Compound  System  Functional  Remark  net number of Ru atoms deposited per unit area per cycle at 400 °C [atoms/nm²]
thermal ALD of Ru on Ru(0001) from Ru(acac)3, then N2O  doses: 10 Pa for 2 s then 100 Pa for 10 s, with 5 s purges, acac: acetylacetonate  a mean-field microkinetic model on r²SCAN+rVV10//rev-vdW-DF2 (worse than guessing on published processes)  this model missed its lab check; the model has no sink for the precursor's carbon, so any that stays limits growth; self-limited growth  1.9